DFT results

| formula | symmetry | functional | result |
|---|---|---|---|
| Ba2GeSiO6 | Cm | derived from HSE06 and from the Bethe-Salpeter equation (on r²SCAN's bands) | photon energy of the lowest singlet exciton, which lies its binding energy below the least direct gap in HSE06 4.74 eV |
| Ba2As3P4Br | No. 11 | r²SCAN+rVV10 | volume 27.1 Å³ per atom |
| VW2B4 | No. 71 | r2SCAN | largest atomic moment 0.45 μB; magnetisation 0.00 T; size of the spin polarisation at Fermi level 0.0 %; lead of parallel spins over the best other order -9 meV per magnetic atom |
| ScNiZnAl | No. 216 | r2SCAN | phonon-limited resistivity at 300 K along the best direction in r2SCAN 24.61 μΩ cm; ratio of the highest to the lowest resistivity by direction in r2SCAN 1; phonon-limited resistivity at 77 K by Ziman's formula in r2SCAN 4.23 μΩ cm; rise of the phonon-limited resistivity with temperature at 300 K in r2SCAN 0.36 % per K; Drude lifetime of the electrons at 300 K in r2SCAN 11.5 fs; plasma energy in r2SCAN 4.16 eV |